Crystal	Space group	System	Functional	Remark	Result
In7N2P5	I-4m2	-	r²SCAN	-	reflectance at 589 nm 29.55 %; 589 nm refractive index 3.231; 193 nm refractive index 1.631; imaginary refractive index (193 nm) 2.478
BaLaTi2N5	P4/mmm	+1.5% uniaxial strain along [001], other dimensions held	r²SCAN	-	reflectance at 589 nm 21.54 %; 589 nm refractive index 2.555; imaginary refractive index (589 nm) 0.623; 193 nm refractive index 1.954; imaginary refractive index (193 nm) 1.266
L12 Pt3Sn	-	-	MVS	-	reflectance at 589 nm 61.98 %; 589 nm refractive index 4.348; imaginary refractive index (589 nm) 4.140; 193 nm refractive index 1.721; imaginary refractive index (193 nm) 1.858
CeBiO2Te	P2_1/m	-	PBEsol	-	reflectance at 589 nm 34.12 %; 589 nm refractive index 3.720; imaginary refractive index (589 nm) 0.555; 193 nm refractive index 1.639; imaginary refractive index (193 nm) 1.692
V2InGe	P4/mmm	-	r²SCAN	-	reflectance at 589 nm 58.55 %; 589 nm refractive index 3.235; imaginary refractive index (589 nm) 3.644; 193 nm refractive index 1.350; imaginary refractive index (193 nm) 2.871
Ta2WS2Se4	P3m1	-	r2SCAN+D3(BJ)	-	reflectance at 589 nm 28.41 %; 589 nm refractive index 3.214; imaginary refractive index (589 nm) 0.449; 193 nm refractive index 2.223; imaginary refractive index (193 nm) 2.180
LuRhIn5	P4/mmm	on the lattice of ScRhIn5	r²SCAN	-	reflectance at 589 nm 58.91 %; 589 nm refractive index 3.321; imaginary refractive index (589 nm) 3.696; 193 nm refractive index 1.236; imaginary refractive index (193 nm) 2.138
NbIr	P4/mmm	-1% uniaxial strain along [001]	PBEsol	-	reflectance at 589 nm 55.40 %; 193 nm refractive index 1.196; imaginary refractive index (193 nm) 2.633
Rb2In2PbSn	P4mm	-	PBEsol	doubtful	reflectance at 589 nm 44.06 %; imaginary refractive index (589 nm) 2.182
Cs2SnCl4I2	I4/mmm	-	LDA	-	reflectance at 589 nm 14.13 %; 589 nm refractive index 2.177; imaginary refractive index (589 nm) 0.221; 193 nm refractive index 2.195; imaginary refractive index (193 nm) 1.062
2H-WTe2	-	-	r2SCAN+rVV10	-	reflectance at 589 nm 42.33 %; 589 nm refractive index 4.426; imaginary refractive index (589 nm) 1.122; 193 nm refractive index 1.389; imaginary refractive index (193 nm) 2.109
NaCl-type InTe	-	-	PBEsol	-	reflectance at 589 nm 54.47 %; 589 nm refractive index 4.752; imaginary refractive index (589 nm) 2.944; 193 nm refractive index 1.205; imaginary refractive index (193 nm) 2.225
Sr2Mo3O8	C2/m	on the lattice of Sr2Ti3O8	r²SCAN	doubtful: a control may not isolate what it is meant to, or may not be quite as described	reflectance at 589 nm 17.56 %; 589 nm refractive index 1.874; imaginary refractive index (589 nm) 0.913; 193 nm refractive index 2.109; imaginary refractive index (193 nm) 1.000
NiCo2Ga3	P4/mmm	-	PBEsol	-	reflectance at 589 nm 47.18 %; 589 nm refractive index 2.491; imaginary refractive index (589 nm) 2.584; 193 nm refractive index 2.067; imaginary refractive index (193 nm) 3.020
AgCuHgSiSe4	I-4	-	PBEsol	-	reflectance at 589 nm 29.23 %; 589 nm refractive index 3.009; imaginary refractive index (589 nm) 0.967; 193 nm refractive index 1.947; imaginary refractive index (193 nm) 1.881
RhSbTe	Pmn2_1	-	OFR2	-	reflectance at 589 nm 52.58 %; 589 nm refractive index 4.869; imaginary refractive index (589 nm) 2.574; 193 nm refractive index 1.503; imaginary refractive index (193 nm) 2.017
MnGaO3	P6_3/mmc	-	PBEsol	-	reflectance at 589 nm 20.34 %; 589 nm refractive index 2.593; imaginary refractive index (589 nm) 0.332; 193 nm refractive index 1.594; imaginary refractive index (193 nm) 1.157
Mn3AuN	P-4m2	-1.5% biaxial strain in the (110) plane	PBEsol	-	reflectance at 589 nm 55.50 %; 589 nm refractive index 3.457; imaginary refractive index (589 nm) 3.348; 193 nm refractive index 1.548; imaginary refractive index (193 nm) 2.298
PbMgSe2	Pmmn	-	rev-vdW-DF2	-	reflectance at 589 nm 43.84 %; 589 nm refractive index 4.383; 193 nm refractive index 1.497; imaginary refractive index (193 nm) 1.629
Ba3In2O6	I4/mmm	-	SCAN0	doubtful	reflectance at 589 nm 10.30 %
In2TeO6	Cmce	on the lattice of Bi2TeO6	PBEsol	-	reflectance at 589 nm 19.66 %; 589 nm refractive index 2.494; imaginary refractive index (589 nm) 0.458; 193 nm refractive index 2.111; imaginary refractive index (193 nm) 1.075
Zr2WSi2	P4/mbm	+0.8% biaxial strain in the (001) plane	LAK	-	reflectance at 589 nm 49.65 %; 589 nm refractive index 3.457; imaginary refractive index (589 nm) 2.757; 193 nm refractive index 2.285; imaginary refractive index (193 nm) 2.030
PdTa2O6	P-42_1m	-	r²SCAN	-	reflectance at 589 nm 25.34 %; 589 nm refractive index 2.903; imaginary refractive index (589 nm) 0.566; 193 nm refractive index 1.651; imaginary refractive index (193 nm) 1.200
CsAgBr2F	I4/mmm	-	r²SCAN	-	reflectance at 589 nm 14.84 %; 589 nm refractive index 1.136; imaginary refractive index (589 nm) 0.879; 193 nm refractive index 1.908; imaginary refractive index (193 nm) 0.341
CV2	Pbcn	at 5 GPa	PBEsol	-	reflectance at 589 nm 58.21 %; 589 nm refractive index 3.673; imaginary refractive index (589 nm) 3.650; 193 nm refractive index 1.920; imaginary refractive index (193 nm) 2.827
MgHg3S2Se2	R3m	+2% biaxial strain in the (0001) plane	r²SCAN	-	reflectance at 589 nm 25.03 %; 589 nm refractive index 2.847; imaginary refractive index (589 nm) 0.625; 193 nm refractive index 2.225; imaginary refractive index (193 nm) 1.516
W3NbAl2N2	P3m1	on the lattice of Ti3NbAl2N2	PBEsol	-	reflectance at 589 nm 54.82 %; 589 nm refractive index 2.489; imaginary refractive index (589 nm) 3.141; 193 nm refractive index 2.119; imaginary refractive index (193 nm) 2.431
GaB4P4Sb	Imm2	-	r²SCAN	-	reflectance at 589 nm 29.45 %; 589 nm refractive index 3.373; imaginary refractive index (589 nm) 0.057; 193 nm refractive index 2.195; imaginary refractive index (193 nm) 3.497
In5H9	I4mm	-	rev-vdW-DF2	-	reflectance at 589 nm 41.02 %; 589 nm refractive index 1.933; imaginary refractive index (589 nm) 2.123; 193 nm refractive index 0.777; imaginary refractive index (193 nm) 1.550
Ta4FeP	P4/mcc	+2.4% biaxial strain in the (001) plane	r²SCAN	-	reflectance at 589 nm 55.22 %; 193 nm refractive index 1.929
Ti4TaAl5	P4/mmm	-	SCAN	-	reflectance at 589 nm 51.19 %; 589 nm refractive index 2.952; imaginary refractive index (589 nm) 2.928; 193 nm refractive index 2.000; imaginary refractive index (193 nm) 2.803
Al2GaP2As	I4mm	-	r²SCAN	-	reflectance at 589 nm 38.91 %; 589 nm refractive index 4.054; imaginary refractive index (589 nm) 1.002; 193 nm refractive index 1.299; imaginary refractive index (193 nm) 2.784